ZnCd3STe3 (R3m) by hybrid DFT (HSE06) => ΔE_mix vs. P-43m Cd4STe3 and P-43m Zn4STe3 6.784 meV atom⁻¹
Zn2Cd2STe3 (No. 35) by DFT (LDA) (remark: doubtful: it includes the strain energy of another functional's geometry) => ΔE_mix vs. P-43m Cd4STe3 and P-43m Zn4STe3 10.71 meV atom⁻¹